Task: estimate the rev-vdW-DF2 result for the reaction CH3CH(CH3)OH* → CH3C(CH3)OH* + H* on Rh(111) precovered with 9.9 CO per nm² (1.01 nm² cell) (remark: this method missed its lab check on clean surfaces' barriers; the barrier may be too low, as DFT didn't follow the whole path; any barrier to entering the layer is left out).
Answer: energy of the activated complex relative to the reactant in the gas phase -0.08 eV

Q: What does r²SCAN+rVV10//rev-vdW-DF2 give for MoCl4* → MoCl3* + Cl* on Mo(110) already carrying 10.7 × 10¹⁴ O adatoms/cm² (surface cell area 1.12 nm²) (remark: the same calculation in rev-vdW-DF2 missed its lab check on clean surfaces' barriers; the layer has a lower arrangement that the search missed)?
A: The energy of the activated complex relative to the reactant in the gas phase is -2.95 eV and the transition-state destabilisation relative to the clean surface, both energies referenced to the gas (positive = less stable) is 2.78 eV.